DFT results

compound & system & functional & remark & Gibbs adsorption energy within the harmonic approximation at 200 °C and 10 Pa [eV] & Gibbs adsorption energy within the harmonic approximation at 300 °C and 10 Pa [eV] & Gibbs adsorption energy within the harmonic approximation at 400 °C and 10 Pa [eV] \\
\hline
CH3I on the (111) surface of rhodium & - & RPBE//rev-vdW-DF2 & the same calculation in rev-vdW-DF2 missed its lab check on binding energies & 0.79 & 1.01 & 1.22 \\
WO2Cl2 on Si-terminated tetragonal WSi2(112) & - & r²SCAN+rVV10//rev-vdW-DF2 & the same calculation in rev-vdW-DF2 missed its lab check on binding energies & -1.89 & -1.60 & -1.32 \\
SiH3OC(CH3)(CHC(CH3)(O)) surface species on Si-terminated NiSi2(111) & - & r²SCAN+rVV10//rev-vdW-DF2 & the same calculation in rev-vdW-DF2 missed its lab check on binding energies; a lower, chelated state may have been missed & -0.50 & -0.19 & 0.11 \\
SiCl2 on the (110) surface of tungsten & - & r²SCAN+rVV10//rev-vdW-DF2 & the same calculation in rev-vdW-DF2 missed its lab check on binding energies; some starts fell apart, so it may be short-lived & -2.28 & -2.02 & -1.76 \\
cyclo[CH2CH2CH2CHCH] adsorbed on Ni/Si-terminated NiSi(010) (axes b < a < c) & - & optB88-vdW//rev-vdW-DF2 & the same calculation in rev-vdW-DF2 missed its lab check on binding energies & -0.55 & -0.26 & 0.02 \\
SiI3N(CH3)2 adsorbed on Si-terminated TiSi(210) (axes b < c < a) & - & rev-vdW-DF2 & this method missed its lab check on binding energies & 0.09 & 0.38 & 0.67 \\
BH2Cl on the (321) surface of molybdenum & - & r²SCAN+rVV10//rev-vdW-DF2 & the same calculation in rev-vdW-DF2 missed its lab check on binding energies; some starts fell apart, so it may be short-lived & -1.69 & -1.43 & -1.17 \\
Hacac adsorbed on Ru(0001) & Hacac: acetylacetone (enol) & optB88-vdW//rev-vdW-DF2 & the same calculation in rev-vdW-DF2 missed its lab check on binding energies & -0.25 & 0.06 & 0.37 \\
Al(CH3CH(CH2)CH3)Br2(ads) on Al3Ti(110) with outermost Al layer & - & rev-vdW-DF2 & this method missed its lab check on binding energies & -0.60 & -0.32 & -0.04 \\
SiHBr3 adsorbed on tetragonal MoSi2(110) with mixed Mo/Si termination & - & RPBE//rev-vdW-DF2 & the same calculation in rev-vdW-DF2 missed its lab check on binding energies & 0.39 & 0.65 & 0.91 \\
SiI3CH2CHCH2 on Si-terminated RhSi(011) (MnP prototype, axes b < a < c) & - & optB88-vdW//rev-vdW-DF2 & the same calculation in rev-vdW-DF2 missed its lab check on binding energies & 0.00 & 0.33 & 0.65 \\
CO2 on the (111) surface of iridium & - & optB88-vdW//rev-vdW-DF2 & the same calculation in rev-vdW-DF2 missed its lab check on binding energies & 0.72 & 0.91 & 1.09 \\